Relaxed structures from a DFT study of interstitial H in amorphous Al-Sn-Zn oxide (Al:Sn:Zn = 1:2:4)

They can include metastable forms and reference structures, such as a clean host or a free molecule. Learned potentials proposed many of the starting structures, and made any amorphous part.

A periodic cell (Al10HO95Sn20Zn40, charge +1), relaxed in HSE06:
166
Lattice="12.6538 0 0 0 12.6538 0 0 0 12.6538" pbc="T T T"
Sn 9.214 4.554 0.047
O 9.344 6.691 0.149
Zn 0.033 12.272 0.131
Sn 3.572 6.076 0.244
Sn 3.478 12.156 0.252
Al 12.405 9.334 0.411
O 8.197 11.964 0.468
O 3.325 1.413 0.767
Zn 11.656 6.378 0.831
O 6.636 8.988 0.802
O 1.394 3.53 0.974
O 3.748 7.998 1.023
Zn 6.357 1.175 1.077
O 10.979 4.574 1.052
O 5.312 12.225 1.128
O 5.349 5.931 1.239
Sn 9.499 0.676 1.292
O 5.49 2.91 1.366
Sn 12.186 2.917 1.395
O 9.403 9.705 1.446
O 2.761 10.729 1.398
O 2.091 5.984 1.535
Sn 8.593 7.938 1.532
O 12.172 8.039 1.539
O 12.553 10.756 1.474
Zn 6.682 10.906 1.468
O 0.12 0.927 1.63
Al 6.208 4.459 1.786
O 8.04 4.46 1.766
Sn 5.363 7.927 2.141
O 10.485 2.181 2.212
O 7.915 1.269 2.479
Zn 3.751 2.299 2.462
Al 1.627 4.562 2.559
O 10.307 12.131 2.696
O 7.154 7.39 2.775
Zn 8.965 3.085 2.897
O 9.698 6.965 2.913
Zn 2.39 7.226 3.049
O 5.037 9.797 3.023
Sn 12.362 12.162 3.011
Zn 12.472 9.04 3.143
O 0.185 3.624 3.164
O 3.155 3.968 3.244
Sn 3.099 10.541 3.314
Zn 9.442 10.518 3.275
O 7.303 11.168 3.38
Zn 7.967 5.693 3.527
O 6.117 4.676 3.56
O 1.769 12.019 3.615
O 4.273 7.245 3.734
O 1.84 9.021 3.687
O 1.287 5.814 3.952
Zn 4.396 5.369 4.173
Sn 7.675 0.294 4.318
O 11.937 10.643 4.315
O 3.405 1.52 4.351
Al 5.914 10.52 4.515
O 8.562 3.897 4.567
O 12.099 7.836 4.631
O 12.47 0.583 4.741
O 6.291 1.627 4.688
Zn 12.497 2.605 4.662
Sn 10.05 7.482 4.822
H 5.412 8.341 4.793
O 9.279 9.341 4.75
O 4.179 11.185 4.909
Zn 6.622 3.491 5.02
O 10.976 5.612 5.111
Al 0.014 6.183 5.06
Zn 2.803 3.32 5.16
O 6.146 8.821 5.249
O 9.321 0.453 5.303
Sn 1.919 0.567 5.32
O 8.264 6.505 5.291
Zn 4.875 0.65 5.507
Zn 1.153 8.77 5.546
O 6.552 11.81 5.66
O 11.078 2.927 5.814
O 3.716 4.753 5.892
O 1.315 2.384 6.059
Sn 9.728 4.374 6.1
Al 6.954 7.346 6.062
Sn 12.102 11.366 6.213
Al 10.185 1.51 6.357
O 5.463 6.554 6.44
O 1.414 11.694 6.438
Zn 9.196 9.727 6.645
O 0.543 6.537 6.705
Zn 3.813 7.468 6.651
O 2.757 8.976 6.663
O 6.291 3.695 6.883
O 10.121 7.835 6.854
O 0.033 9.546 6.929
Zn 3.4 10.943 6.867
O 3.579 0.553 6.951
O 9.069 2.617 7.181
O 11.499 0.662 7.283
O 10.448 11.072 7.319
Sn 4.84 4.863 7.559
O 7.607 7.733 7.606
Zn 11.89 7.835 7.612
Zn 6.71 11.8 7.61
O 9.589 5.307 7.798
Zn 0.137 2.215 7.867
O 7.879 10.295 7.941
O 5.094 10.532 7.877
Zn 7.26 2.436 7.972
Zn 1.494 5.935 8.207
O 3.419 6.325 8.225
Al 9.131 6.995 8.264
Zn 6.393 9.029 8.331
Zn 1.532 9.339 8.27
O 3.761 3.383 8.478
O 6.813 0.718 8.709
O 1.371 1.063 8.848
Sn 3.277 1.486 8.811
O 11.844 3.577 8.864
Zn 9.816 3.47 9.008
Sn 10.712 12.283 8.966
O 2.554 10.733 9.059
O 0.461 8.026 9.222
O 5.678 5.46 9.366
O 10.157 8.221 9.358
O 7.816 3.493 9.516
Zn 8.847 9.748 9.473
O 10.156 1.388 9.603
O 12.268 11.242 9.606
O 4.365 0.118 9.795
O 8.319 6.441 9.804
Sn 4.414 10.66 9.781
O 1.339 5.008 9.873
Zn 4.433 6.938 9.858
Zn 1.337 12.059 9.929
O 5.317 8.732 9.98
Al 7.263 5.095 10.075
Zn 11.876 9.337 10.101
Zn 3.028 4.16 10.215
O 9.488 11.377 10.241
Al 6.099 0.281 10.253
O 6.267 11.21 10.553
Sn 12.22 4.368 10.669
O 3.044 2.262 10.764
O 10.207 4.262 10.944
Zn 1.107 7.204 10.963
Zn 9.368 7.482 11.038
Zn 7.629 2.626 11.232
O 3.073 7.088 11.242
Zn 10.628 1.726 11.377
O 8.389 9.236 11.376
Zn 6.453 9.45 11.528
O 6.157 1.457 11.581
O 12.298 6.113 11.643
O 3.87 10.6 11.694
O 4.021 4.505 11.832
O 7.401 4.606 11.81
O 1.677 12.55 11.84
O 12.331 2.632 11.867
O 1.022 8.989 11.934
O 11.116 9.593 11.895
Zn 1.752 2.068 12.241
Zn 4.527 2.647 12.162
Sn 9.525 10.76 12.186
O 10.737 12.563 12.464
O 9.075 2.294 12.56
Zn 2.791 9.214 12.55

A periodic cell (Al10HO95Sn20Zn40, charge +1), relaxed in r2SCAN:
166
Lattice="12.6538 0 0 0 12.6538 0 0 0 12.6538" pbc="T T T"
Sn 9.193 4.564 0.045
Zn 0.023 12.268 0.091
O 9.351 6.695 0.159
Sn 3.563 6.09 0.268
Sn 3.458 12.133 0.255
Al 12.394 9.328 0.448
O 8.152 11.941 0.446
O 3.309 1.41 0.743
O 6.62 8.987 0.834
Zn 11.618 6.391 0.887
O 1.397 3.51 0.953
O 10.964 4.576 1.048
Zn 6.303 1.185 1.082
O 3.675 8.004 1.141
O 5.297 12.209 1.141
Sn 9.449 0.675 1.269
O 5.45 2.931 1.327
O 5.33 5.954 1.284
Sn 12.167 2.904 1.365
O 2.748 10.689 1.396
O 2.006 5.986 1.478
Sn 8.545 7.944 1.535
O 9.408 9.703 1.46
O 12.525 10.766 1.48
Zn 6.673 10.911 1.523
O 0.111 0.922 1.579
O 12.241 8.027 1.58
Al 6.186 4.459 1.791
O 8.017 4.47 1.777
O 10.459 2.171 2.207
Sn 5.323 7.937 2.242
Zn 3.691 2.301 2.431
O 7.867 1.277 2.465
Al 1.597 4.571 2.536
O 10.258 12.126 2.676
Zn 8.947 3.081 2.893
O 9.694 6.959 2.884
O 7.129 7.422 2.858
Zn 2.273 7.266 2.958
Sn 12.309 12.193 2.999
O 0.145 3.655 3.126
O 5.032 9.783 3.097
O 3.133 3.979 3.205
Zn 12.468 9.089 3.187
Zn 9.416 10.524 3.306
Sn 3.09 10.557 3.332
O 7.29 11.152 3.414
Zn 7.935 5.683 3.544
O 6.082 4.674 3.562
O 1.723 12.009 3.6
O 1.818 9.029 3.725
O 4.133 7.224 3.796
O 1.255 5.824 3.922
Zn 4.349 5.331 4.181
Sn 7.647 0.305 4.33
O 3.351 1.537 4.315
O 11.871 10.677 4.337
O 12.448 0.705 4.648
Zn 12.455 2.698 4.648
O 8.523 3.871 4.562
O 12.077 7.839 4.612
Al 5.931 10.475 4.619
O 6.235 1.637 4.675
Sn 10.044 7.473 4.81
O 9.25 9.342 4.772
O 4.187 11.258 4.917
Zn 6.564 3.504 5.043
Al 12.648 6.184 5.05
O 10.969 5.579 5.1
Zn 2.797 3.301 5.155
O 9.329 0.416 5.286
Sn 1.821 0.613 5.262
O 8.261 6.515 5.274
Zn 4.834 0.628 5.486
Zn 1.202 8.591 5.609
O 6.128 8.974 5.565
Zn 4.241 7.925 5.715
O 6.594 11.834 5.726
O 11.079 2.914 5.87
O 3.654 4.741 5.881
Al 6.94 7.427 6.022
O 1.27 2.43 6.071
Sn 9.696 4.354 6.097
O 5.475 6.542 6.312
Sn 12.064 11.254 6.275
Al 10.169 1.48 6.353
O 1.343 11.761 6.442
O 2.907 9.01 6.553
O 0.554 6.635 6.673
Zn 9.097 9.65 6.667
O 10.147 7.807 6.845
Zn 3.226 11.073 6.84
O 3.535 0.573 6.925
O 6.271 3.757 6.895
O 0.129 9.5 6.973
O 9.024 2.577 7.169
O 11.474 0.586 7.261
H 5.364 9.927 7.251
O 10.412 10.945 7.42
Sn 4.803 4.999 7.515
O 7.684 7.558 7.588
Zn 6.914 11.782 7.649
Zn 0.142 2.23 7.823
O 9.645 5.235 7.835
Zn 11.854 7.923 7.755
O 5.06 10.701 7.764
Zn 7.2 2.466 7.961
Zn 1.543 5.999 8.139
O 7.811 10.118 8.064
Zn 1.769 9.131 8.199
O 3.405 6.288 8.329
Al 9.211 6.912 8.269
O 3.8 3.419 8.468
O 6.872 0.713 8.72
O 1.371 1.083 8.83
Sn 3.286 1.53 8.777
Zn 6.723 8.569 8.777
O 11.847 3.544 8.863
Zn 9.803 3.422 8.999
O 2.59 10.691 9
Sn 10.721 12.284 8.995
O 0.59 8.027 9.245
O 5.724 5.566 9.343
O 10.27 8.098 9.325
Zn 9.1 9.677 9.442
O 7.798 3.508 9.511
O 10.126 1.397 9.598
O 4.369 0.104 9.744
O 12.313 11.304 9.671
O 8.341 6.478 9.841
Sn 4.436 10.643 9.774
O 1.314 5.104 9.889
Zn 4.37 6.912 9.884
Zn 1.402 12.086 9.88
O 5.322 8.731 10.002
Zn 3.021 4.215 10.141
Al 7.266 5.125 10.076
Al 6.098 0.295 10.242
O 9.469 11.365 10.235
Zn 12.304 9.447 10.294
O 6.265 11.213 10.54
O 3.038 2.302 10.745
Sn 12.199 4.383 10.659
O 10.179 4.259 10.925
Zn 1.123 7.089 10.954
Zn 9.526 7.462 11.05
Zn 7.593 2.638 11.222
O 3.076 7.223 11.317
O 8.412 9.192 11.349
Zn 10.61 1.732 11.371
O 6.124 1.463 11.578
Zn 6.504 9.538 11.594
O 12.229 6.15 11.656
O 3.872 10.564 11.687
O 12.314 2.621 11.847
O 4.017 4.566 11.776
O 7.368 4.617 11.814
O 1.679 12.533 11.808
O 0.987 9.037 11.897
O 11.116 9.551 11.895
Zn 4.5 2.686 12.134
Zn 1.743 2.074 12.211
Sn 9.524 10.737 12.191
O 10.72 12.553 12.445
O 9.045 2.292 12.541
Zn 2.802 9.15 12.504

A periodic cell (Al10HO95Sn20Zn40, charge +1), relaxed in HSE06:
166
Lattice="12.6538 0 0 0 12.6538 0 0 0 12.6538" pbc="T T T"
Sn 9.195 4.563 0.044
Zn 0.023 12.267 0.118
O 9.327 6.694 0.156
Sn 3.566 6.084 0.27
Sn 3.46 12.132 0.265
Al 12.389 9.329 0.467
O 8.176 11.936 0.453
O 3.321 1.401 0.74
O 6.608 8.993 0.828
Zn 11.641 6.38 0.87
O 1.389 3.493 0.975
O 10.958 4.571 1.041
Zn 6.3 1.189 1.079
O 3.681 7.994 1.137
O 5.302 12.209 1.12
Sn 9.459 0.67 1.277
O 5.45 2.934 1.327
O 5.321 5.947 1.281
Sn 12.162 2.906 1.371
O 2.772 10.698 1.413
O 2.023 5.971 1.483
Sn 8.55 7.932 1.538
O 9.385 9.691 1.45
O 12.534 10.759 1.508
Zn 6.677 10.913 1.519
O 0.096 0.923 1.597
O 12.222 8.027 1.586
Al 6.188 4.46 1.787
O 8.016 4.465 1.765
O 10.454 2.174 2.194
Sn 5.321 7.942 2.231
Zn 3.678 2.308 2.427
O 7.875 1.26 2.467
Al 1.586 4.569 2.541
O 10.268 12.123 2.677
O 7.118 7.413 2.819
Zn 8.936 3.081 2.887
O 9.672 6.96 2.898
Zn 2.285 7.252 2.966
Sn 12.308 12.192 3.01
O 0.121 3.676 3.122
O 5.019 9.77 3.108
O 3.114 3.974 3.219
Zn 12.476 9.09 3.197
Sn 3.081 10.548 3.343
Zn 9.4 10.522 3.29
O 7.279 11.157 3.417
O 6.088 4.666 3.556
Zn 7.923 5.69 3.551
O 1.718 11.993 3.614
O 1.826 9.021 3.733
O 4.147 7.217 3.787
O 1.242 5.83 3.924
Zn 4.353 5.321 4.168
Sn 7.633 0.302 4.327
O 3.333 1.526 4.314
O 11.882 10.696 4.358
O 12.463 0.718 4.629
Zn 12.455 2.7 4.641
O 8.533 3.884 4.566
O 12.056 7.84 4.609
Al 5.92 10.475 4.617
O 6.235 1.632 4.668
Sn 10.03 7.472 4.814
O 9.265 9.343 4.765
O 4.177 11.249 4.91
Zn 6.574 3.497 5.046
Al 12.631 6.194 5.045
O 10.959 5.584 5.111
Zn 2.793 3.3 5.165
O 9.301 0.427 5.288
Sn 1.81 0.614 5.255
O 8.241 6.545 5.269
Zn 4.819 0.624 5.467
Zn 1.207 8.568 5.622
O 6.12 8.983 5.576
Zn 4.248 7.931 5.706
O 6.576 11.839 5.714
O 11.072 2.905 5.859
O 3.696 4.72 5.877
Al 6.933 7.436 6.039
O 1.268 2.426 6.062
Sn 9.707 4.341 6.094
Al 10.167 1.474 6.347
O 5.471 6.558 6.348
Sn 12.075 11.244 6.284
O 1.334 11.778 6.442
O 2.909 9.01 6.557
O 0.56 6.64 6.661
Zn 9.116 9.652 6.661
O 10.143 7.806 6.839
Zn 3.222 11.086 6.845
O 3.529 0.58 6.923
O 6.274 3.756 6.898
O 0.135 9.499 6.971
O 11.469 0.573 7.246
O 9.037 2.576 7.168
H 5.336 9.938 7.228
O 10.44 10.941 7.43
Sn 4.815 4.99 7.519
O 7.678 7.585 7.597
Zn 6.902 11.79 7.638
Zn 0.137 2.223 7.828
O 9.629 5.237 7.81
Zn 11.844 7.935 7.769
O 5.061 10.697 7.771
Zn 7.214 2.471 7.965
Zn 1.547 5.977 8.123
O 7.839 10.149 8.059
Zn 1.766 9.146 8.199
O 3.407 6.244 8.347
Al 9.197 6.91 8.258
O 3.81 3.403 8.459
O 6.861 0.716 8.716
Zn 6.712 8.654 8.74
O 1.383 1.092 8.829
Sn 3.288 1.532 8.769
O 11.848 3.55 8.869
Zn 9.81 3.43 8.999
O 2.598 10.696 9.007
Sn 10.744 12.28 8.993
O 5.725 5.541 9.349
O 0.59 8.047 9.257
O 10.252 8.085 9.315
Zn 9.13 9.69 9.435
O 7.811 3.497 9.517
O 10.173 1.384 9.596
O 4.363 0.11 9.728
O 12.332 11.316 9.667
O 8.342 6.452 9.826
Sn 4.43 10.654 9.78
O 1.301 5.086 9.875
Zn 4.386 6.913 9.879
Zn 1.414 12.107 9.894
O 5.314 8.749 9.986
Zn 3.023 4.214 10.128
Al 7.271 5.109 10.071
Al 6.085 0.301 10.232
O 9.506 11.367 10.239
Zn 12.346 9.475 10.331
O 6.247 11.221 10.536
O 3.034 2.301 10.736
Sn 12.2 4.372 10.662
O 10.189 4.255 10.938
Zn 1.133 7.074 10.937
Zn 9.473 7.46 11.038
Zn 7.601 2.633 11.23
O 3.086 7.207 11.323
O 8.415 9.213 11.338
Zn 10.609 1.73 11.379
O 6.121 1.466 11.563
Zn 6.505 9.534 11.584
O 12.261 6.118 11.661
O 3.852 10.583 11.681
O 3.993 4.563 11.784
O 7.383 4.612 11.809
O 1.682 12.531 11.832
O 12.316 2.634 11.855
O 0.986 9.032 11.925
O 11.127 9.583 11.912
Zn 4.499 2.688 12.124
Zn 1.75 2.072 12.215
Sn 9.527 10.742 12.188
O 9.048 2.285 12.548
Zn 2.808 9.151 12.509
O 10.719 12.553 12.46

A periodic cell (Al10HO95Sn20Zn40, charge +1), relaxed in r2SCAN:
166
Lattice="12.6538 0 0 0 12.6538 0 0 0 12.6538" pbc="T T T"
Sn 9.29 4.531 0.058
O 9.374 6.608 0.078
Zn 12.633 12.212 0.149
Sn 3.481 6.103 0.284
Sn 3.434 12.148 0.273
Al 12.321 9.272 0.447
O 8.12 11.935 0.535
O 3.269 1.431 0.735
Zn 12.422 6.077 0.783
O 6.103 9.183 0.757
O 1.389 3.457 1.01
O 11.11 4.579 1.038
Zn 6.28 1.216 1.119
O 5.228 12.279 1.24
Sn 9.436 0.669 1.315
O 5.449 2.978 1.335
O 5.326 6.024 1.262
O 3.479 7.92 1.306
Sn 12.172 2.845 1.414
O 1.746 5.973 1.404
O 2.712 10.714 1.431
O 11.796 7.906 1.504
O 9.322 9.666 1.502
Zn 6.563 10.902 1.521
O 0.068 0.847 1.638
Sn 9.736 7.776 1.578
O 12.473 10.59 1.635
Al 6.233 4.51 1.72
O 8.076 4.477 1.777
Sn 5.316 7.993 2.182
O 10.452 2.166 2.258
Zn 3.696 2.322 2.421
O 7.853 1.306 2.487
Al 1.585 4.524 2.569
O 10.217 12.102 2.725
O 7.224 7.61 2.828
Zn 8.948 3.106 2.939
Zn 2.344 7.245 2.993
O 9.72 6.646 3.13
Sn 12.253 12.173 3.088
O 0.16 3.606 3.188
O 3.169 4.029 3.171
Zn 12.484 9.174 3.236
O 4.957 9.774 3.181
Zn 9.273 10.536 3.333
Sn 3.046 10.562 3.363
O 7.245 11.149 3.441
O 6.128 4.744 3.512
H 7.464 8.231 3.537
Zn 7.915 5.724 3.561
O 1.783 9.004 3.732
O 1.665 11.988 3.658
O 4.193 7.221 3.813
O 1.274 5.822 3.898
Zn 4.387 5.331 4.184
Sn 7.573 0.336 4.327
O 3.304 1.552 4.311
O 11.811 10.673 4.414
O 12.037 7.803 4.532
O 6.182 1.705 4.644
O 8.522 3.91 4.599
O 12.431 0.661 4.745
Zn 12.455 2.656 4.715
O 9.205 9.251 4.748
Al 5.849 10.49 4.667
Zn 6.569 3.552 5.024
Al 0.004 6.172 5.016
Sn 10.055 7.421 4.984
O 4.098 11.257 4.963
Zn 2.811 3.286 5.185
O 9.236 0.389 5.323
Sn 1.842 0.581 5.336
O 11.011 5.564 5.275
O 8.223 6.542 5.336
Zn 4.806 0.688 5.507
O 6.183 8.949 5.509
Zn 1.266 8.561 5.625
Zn 4.268 7.946 5.735
O 6.448 11.916 5.695
O 10.999 2.863 5.831
O 3.675 4.738 5.879
O 1.27 2.417 6.11
Al 6.939 7.433 6.122
Sn 9.671 4.319 6.177
Sn 12.09 11.264 6.328
Al 10.111 1.446 6.372
O 5.471 6.563 6.399
O 1.369 11.724 6.511
O 0.629 6.648 6.61
O 2.905 8.957 6.607
Zn 9.076 9.741 6.636
O 3.508 0.602 6.941
O 6.31 3.809 6.883
O 0.121 9.454 6.925
Zn 3.325 10.979 6.886
O 10.143 7.833 6.958
O 8.993 2.557 7.215
O 11.422 0.582 7.297
O 10.436 10.92 7.417
Sn 4.813 4.98 7.546
Zn 6.641 11.897 7.632
O 7.615 7.777 7.684
Zn 11.915 7.822 7.663
Zn 0.1 2.161 7.839
O 9.533 5.292 7.856
O 7.812 10.385 7.927
O 5.035 10.649 7.877
Zn 7.148 2.494 7.99
Zn 1.602 5.884 8.033
Zn 6.29 9.104 8.198
Zn 1.664 9.192 8.245
Al 9.102 6.989 8.34
O 3.42 6.25 8.367
O 3.836 3.374 8.456
O 6.714 0.788 8.748
Sn 3.226 1.523 8.816
O 11.758 3.502 8.784
O 1.313 1.048 8.885
Zn 9.748 3.397 9.048
Sn 10.633 12.246 9.006
O 2.493 10.693 9.059
O 0.435 8.065 9.254
O 5.673 5.462 9.426
O 10.07 8.264 9.433
Zn 8.67 9.757 9.49
O 10.076 1.361 9.645
O 7.781 3.468 9.566
O 1.336 4.914 9.68
O 12.201 11.22 9.672
Zn 4.45 6.986 9.849
Sn 4.362 10.678 9.79
O 4.268 0.137 9.857
O 8.306 6.397 9.86
O 5.285 8.772 9.918
Zn 1.289 12.023 9.923
Zn 3.099 4.257 10.124
Al 7.232 5.071 10.137
Zn 11.731 9.322 10.064
Al 6.016 0.315 10.288
O 9.389 11.358 10.274
Sn 12.258 4.289 10.559
O 6.209 11.248 10.581
O 3.005 2.342 10.751
O 10.245 4.191 10.94
Zn 1.168 7.216 10.876
Zn 9.214 7.533 11.079
Zn 7.604 2.603 11.286
O 3.119 7.222 11.311
Zn 10.636 1.69 11.393
O 8.256 9.247 11.407
O 12.44 6.031 11.54
O 6.101 1.472 11.635
Zn 6.312 9.457 11.55
O 3.786 10.576 11.709
O 12.353 2.562 11.842
O 3.933 4.545 11.867
O 7.407 4.574 11.878
O 11.043 9.558 11.935
O 1.606 12.504 11.855
O 0.995 8.816 12.128
Zn 1.709 2.05 12.178
Zn 4.466 2.675 12.154
Sn 9.424 10.739 12.211
O 10.698 12.501 12.504
O 9.087 2.267 12.575
Zn 2.799 9.173 12.611

A periodic cell (Al10HO95Sn20Zn40, charge +1), relaxed in HSE06:
166
Lattice="12.6538 0 0 0 12.6538 0 0 0 12.6538" pbc="T T T"
Sn 9.292 4.529 0.051
O 9.391 6.602 0.07
Zn 12.629 12.217 0.172
Sn 3.482 6.099 0.279
Sn 3.429 12.15 0.282
Al 12.33 9.27 0.465
O 8.145 11.914 0.549
O 3.272 1.424 0.728
Zn 12.437 6.052 0.764
O 6.082 9.183 0.763
O 1.376 3.438 1.031
O 11.102 4.568 1.028
Zn 6.272 1.227 1.113
O 5.225 12.288 1.222
Sn 9.439 0.66 1.321
O 5.439 2.985 1.333
O 5.307 6.018 1.264
O 3.477 7.911 1.301
Sn 12.164 2.846 1.421
O 1.766 5.952 1.397
O 2.728 10.728 1.449
O 11.812 7.88 1.481
O 9.342 9.635 1.496
Zn 6.548 10.907 1.519
Sn 9.782 7.761 1.558
O 0.052 0.848 1.655
Al 6.223 4.511 1.725
O 12.474 10.574 1.67
O 8.066 4.476 1.76
O 10.443 2.167 2.238
Sn 5.298 7.995 2.181
Zn 3.67 2.327 2.415
O 7.856 1.287 2.488
Al 1.57 4.524 2.573
O 10.223 12.097 2.725
O 7.168 7.597 2.848
Zn 8.932 3.104 2.925
Zn 2.34 7.244 2.985
O 9.688 6.679 3.127
Sn 12.247 12.185 3.105
O 0.129 3.634 3.183
O 3.141 4.021 3.191
O 4.94 9.767 3.189
Zn 12.495 9.211 3.276
Zn 9.253 10.523 3.311
Sn 3.039 10.561 3.375
O 7.236 11.154 3.441
O 6.124 4.732 3.513
Zn 7.9 5.732 3.559
H 7.409 8.213 3.553
O 1.793 9.004 3.749
O 1.657 11.972 3.676
O 4.184 7.216 3.809
O 1.253 5.837 3.886
Zn 4.381 5.327 4.173
Sn 7.565 0.33 4.327
O 3.286 1.538 4.31
O 11.816 10.71 4.446
O 12.008 7.812 4.519
O 6.187 1.694 4.646
O 8.531 3.921 4.595
O 12.45 0.698 4.72
Zn 12.459 2.676 4.717
Al 5.844 10.491 4.664
O 9.22 9.262 4.756
Zn 6.581 3.541 5.028
Al 12.636 6.191 4.997
Sn 10.036 7.429 4.981
O 4.097 11.253 4.958
Zn 2.815 3.282 5.194
O 9.22 0.413 5.316
Sn 1.827 0.586 5.335
O 10.997 5.577 5.266
O 8.211 6.559 5.331
Zn 4.789 0.672 5.483
O 6.18 8.952 5.508
Zn 1.291 8.542 5.645
Zn 4.284 7.959 5.723
O 6.445 11.913 5.688
O 10.997 2.871 5.83
O 3.716 4.717 5.881
O 1.273 2.42 6.107
Al 6.936 7.439 6.132
Sn 9.676 4.319 6.166
Al 10.112 1.451 6.364
O 5.467 6.588 6.445
Sn 12.094 11.253 6.353
O 1.352 11.745 6.515
O 0.633 6.647 6.588
O 2.919 8.961 6.621
Zn 9.078 9.739 6.646
O 3.496 0.606 6.935
O 6.322 3.817 6.886
O 0.133 9.453 6.922
Zn 3.332 10.992 6.894
O 10.151 7.83 6.951
O 9.001 2.563 7.207
O 11.413 0.569 7.281
O 10.448 10.917 7.433
Sn 4.829 4.973 7.552
Zn 6.641 11.894 7.632
O 7.63 7.797 7.679
Zn 11.925 7.822 7.655
Zn 0.1 2.153 7.842
O 9.534 5.298 7.828
O 7.817 10.39 7.94
O 5.035 10.658 7.894
Zn 7.157 2.497 7.992
Zn 1.602 5.852 8.012
Zn 6.292 9.115 8.207
Al 9.11 6.992 8.324
Zn 1.664 9.209 8.253
O 3.416 6.185 8.401
O 3.874 3.349 8.453
O 6.711 0.79 8.746
Sn 3.231 1.523 8.808
O 11.746 3.484 8.79
O 1.328 1.053 8.885
Zn 9.751 3.392 9.039
Sn 10.645 12.241 9.006
O 2.507 10.698 9.073
O 0.437 8.075 9.257
O 5.691 5.465 9.421
O 10.075 8.264 9.431
Zn 8.696 9.761 9.492
O 10.099 1.339 9.645
O 7.794 3.466 9.564
O 1.312 4.85 9.636
O 12.212 11.227 9.655
O 4.268 0.145 9.841
O 8.318 6.394 9.838
Sn 4.367 10.689 9.798
Zn 4.459 6.983 9.85
O 5.279 8.785 9.923
Zn 1.298 12.032 9.932
Zn 3.094 4.256 10.1
Al 7.25 5.07 10.121
Zn 11.732 9.332 10.072
Al 6.008 0.324 10.281
O 9.428 11.346 10.286
Sn 12.259 4.267 10.552
O 6.196 11.261 10.589
O 3.001 2.341 10.739
Zn 1.165 7.238 10.883
O 10.257 4.178 10.95
Zn 9.193 7.53 11.07
Zn 7.604 2.611 11.287
O 3.12 7.214 11.316
Zn 10.626 1.699 11.398
O 8.265 9.256 11.414
O 12.482 5.993 11.527
O 6.098 1.482 11.622
Zn 6.321 9.464 11.554
O 3.774 10.6 11.708
O 12.354 2.569 11.845
O 3.912 4.55 11.859
O 7.431 4.584 11.86
O 1.603 12.499 11.874
O 11.061 9.575 11.951
Zn 4.458 2.682 12.139
O 1.001 8.826 12.143
Zn 1.709 2.047 12.172
Sn 9.437 10.735 12.218
O 10.694 12.501 12.518
O 9.08 2.26 12.581
Zn 2.807 9.183 12.618
